Calculated properties

[LDA] Ni3Sn2Sb (Cmcm), (110) surface, 5.9 Å film: E_vac − E_F = 4.61 eV